{"compound": "gas-phase dissociation PdCp(allyl) → PdCp + allyl", "method": "ωB97M-V//ωB97X-D3(BJ)", "remark": "not checked against measurements; a structure keeps a stray imaginary mode", "bond dissociation energy at 0 K [eV]": 2.79}
{"compound": "gas-phase ion-pair formation e⁻ + Ni(C2Me2)(CO)3 → Ni(C2Me2)(CO)2⁻ + CO⁺ + e⁻", "system": "C2Me2: 2-butyne", "method": "r2SCAN-D4//ωB97X-D3(BJ)", "remark": "not checked against measurements; the double hybrid and the other functionals disagree", "thermochemical threshold energy at 0 K [eV]": 14.22}
{"compound": "reaction Al(acac)I* → Al(acac)* + I* on Al-terminated θ-CuAl2(001)", "system": "acac: acetylacetonate", "method": "RPBE//rev-vdW-DF2", "remark": "the surface itself rearranges; the top lies below the separated reactants or products", "activation barrier from the adsorbed reactant [eV]": 0.68}
{"compound": "amorphous oxide of Ga and Zn in the atomic ratio 1:2", "system": "Zn atom (bonded to 4 O; 3.62 Å from the defect) at an O vacancy holding one H (charge -1; as H on metal; the missing O was bonded to 2 Ga and 1 Zn; nearest metals Ga at 1.6 Å, Ga at 1.7 Å, Zn at 2.1 Å, Zn at 2.6 Å and Zn at 3.5 Å)", "method": "HSE06 on r2SCAN geometries", "remark": "such values missed their lab check; a learned potential made the glass; metals trap two of the electrons, and in HSE06 such forms are almost never as stable as charge +1", "quadrupole coupling C_Q of ⁶⁷Zn [MHz]": 31.6}